DFT results

the dissociation of adsorbed N2O into adsorbed NO and N on CH2CHCH2-precovered Ir(111) (2.9 CH2CHCH2 per nm²) (1.03 nm² of surface per periodic cell) was studied in harmonic transition-state theory on optB88-vdW//rev-vdW-DF2 (remark: the same calculation in rev-vdW-DF2 missed its lab check on clean surfaces' barriers; the barrier may be far too high, as the path may not begin at the reactant's lowest pose), where its decadic logarithm of the forward rate coefficient in s⁻¹ at 200 °C equals 4.0, its decadic logarithm of the forward rate coefficient in s⁻¹ at 300 °C equals 5.5, its decadic logarithm of the forward rate coefficient in s⁻¹ at 400 °C equals 6.6, its base-10 logarithm of the per-site reverse rate constant in s⁻¹ at 300 °C and unit coverages equals -3.3 and its log10 of the reactive sticking coefficient at 300 °C, neglecting site blocking by the layer equals -2.5.

Within harmonic transition-state theory on rev-vdW-DF2, the reaction Ni(CH2CHCH2)2* → Ni(CH2CHCH2)(CH2CHCH)* + H* on Al/Ni-terminated NiAl(110) precovered with 5.3 C2H5 per nm² (0.94 nm² cell) (remark: this method missed its lab check on clean surfaces' barriers; the layer has a lower arrangement that the search missed; the layer rearranges into a higher form than its reference, and a lower one may exist; may be too fast, as any rise to the separated fragments isn't counted) is found to have a decadic logarithm of the forward rate coefficient in s⁻¹ at 200 °C of -4.8, a decadic logarithm of the forward rate coefficient in s⁻¹ at 300 °C of -2.0, a decadic logarithm of the forward rate coefficient in s⁻¹ at 400 °C of 0.1 and a log10 of the reactive sticking coefficient at 300 °C, neglecting site blocking by the layer of -14.6.

Within harmonic transition-state theory on RPBE//rev-vdW-DF2, the reaction Al(C2H5)3* → Al(C2H5)2* + C2H5* on Al-terminated RuAl(100) precovered with 2.5 Me-amd per nm² (1.61 nm² cell, Me-amd: N,N'-dimethylacetamidinate) (remark: the layer rearranges into a higher form than its reference, and a lower one may exist; may be too fast, as any rise to the separated fragments isn't counted; the reactant is unbound in this method, so this means little) is found to have a decadic logarithm of the forward rate coefficient in s⁻¹ at 200 °C of 3.4, a decadic logarithm of the forward rate coefficient in s⁻¹ at 300 °C of 5.1 and a decadic logarithm of the forward rate coefficient in s⁻¹ at 400 °C of 6.3.

SiHF3* → SiF3* + H* on Pt(111) was studied in harmonic transition-state theory on RPBE//rev-vdW-DF2 (remark: the path may rise further; it probably has a faster way to split; only an estimate, as no saddle converged; the reactant is unbound in this method, so this means little), where its decadic logarithm of the forward rate coefficient in s⁻¹ at 200 °C equals 5.0, its decadic logarithm of the forward rate coefficient in s⁻¹ at 300 °C equals 6.1 and its decadic logarithm of the forward rate coefficient in s⁻¹ at 400 °C equals 6.9.

the NH3 + I → NH2 + HI reaction with all species adsorbed on Si/Ti-terminated Ti5Si3(0001) was studied in harmonic transition-state theory on r2SCAN+rVV10//rev-vdW-DF2 (remark: the same calculation in rev-vdW-DF2 missed its lab check on barriers; run without spin, with rev-vdW-DF2's change with spin added; the program warned about an electronic state; the saddle has no imaginary mode on a rigid slab; the barrier may be too low, as DFT didn't follow the whole path; a much lower path may exist), where its common logarithm of the rate constant of the forward reaction in s⁻¹ per site, at 200 °C and unit coverages equals -13.7, its common logarithm of the rate constant of the forward reaction in s⁻¹ per site, at 300 °C and unit coverages equals -9.1, its common logarithm of the rate constant of the forward reaction in s⁻¹ per site, at 400 °C and unit coverages equals -5.9 and its base-10 logarithm of the per-site reverse rate constant in s⁻¹ at 300 °C and unit coverages equals 6.1.

TiI4* dissociation into TiI3* and I* on Al-terminated Al3Ti(110) with 17.9 preadsorbed Ti atoms per nm² (1.4 nm² of surface per periodic cell) was studied in harmonic transition-state theory on optB88-vdW//rev-vdW-DF2 (remark: the same calculation in rev-vdW-DF2 missed its lab check on clean surfaces' barriers; the program warned about an electronic state; it may split as it lands; may be too fast, as any rise to the separated fragments isn't counted), where its decadic logarithm of the forward rate coefficient in s⁻¹ at 200 °C equals 12.3, its decadic logarithm of the forward rate coefficient in s⁻¹ at 300 °C equals 12.3 and its decadic logarithm of the forward rate coefficient in s⁻¹ at 400 °C equals 12.3.

the reaction Ru(EtCp)(dmpd)* → Ru(cyclo[C(CH2CH3)CCHCHCH])(dmpd)* + H* on Ru(10-15) (dmpd: 2,4-dimethylpentadienyl) was studied in harmonic transition-state theory on r2SCAN+rVV10//rev-vdW-DF2 (remark: the same calculation in rev-vdW-DF2 missed its lab check on barriers; the barrier may be far too high, as the path may not begin at the reactant's lowest pose; no saddle, as the path falls straight to the products), where its decadic logarithm of the forward rate coefficient in s⁻¹ at 200 °C equals 9.9, its decadic logarithm of the forward rate coefficient in s⁻¹ at 300 °C equals 10.4 and its decadic logarithm of the forward rate coefficient in s⁻¹ at 400 °C equals 10.7.

Within harmonic transition-state theory on rev-vdW-DF2, the reaction TiCpCl3* + H* → TiCpCl2* + HCl* on Al-terminated γ-TiAl(110) precovered with 6.6 H per nm² (1.37 nm² of surface per periodic cell) (remark: this method missed its lab check on clean surfaces' barriers; the layer rearranges into a lower form than its reference; the layer has a lower arrangement that the search missed; the path's real top is probably higher; only an estimate, as no saddle converged; may be too fast, as any rise to the separated fragments isn't counted) is found to have a common logarithm of the rate constant of the forward reaction in s⁻¹ per site, at 200 °C and unit coverages of -0.7, a common logarithm of the rate constant of the forward reaction in s⁻¹ per site, at 300 °C and unit coverages of 2.1 and a common logarithm of the rate constant of the forward reaction in s⁻¹ per site, at 400 °C and unit coverages of 4.0.